Calculated properties

r²SCAN+rVV10 gives a surface Al atom (bonded to 3 O, and to F of the adsorbate; 0.3 Å above the adsorbate-free surface's top heavy atom; one of 3 alike) beside the adsorbed product of the step WF5* → WF4* + F* (earlier: WF6 dissociates at its bond to F) on clean (0001) face of Al2O3 in the alpha phase (coverage 0.73 per nm²) (remark: the product may have lower forms) a smallest bond length d(Al–O) of 1.69 angstrom, a maximum Al–O bond length of 1.84 angstrom and a r(Al_surf–F_ads) of 1.77 angstrom.